Calculated properties

Within PBE0, Al3GaInAs3Sb2 in C222, orthorhombic (remark: doubtful: it includes the strain energy of another functional's geometry) is found to have an E_mix (ref. Ga2Al3As3Sb2 and In2Al3As3Sb2, both I-4m2) of 0.089 meV atom⁻¹.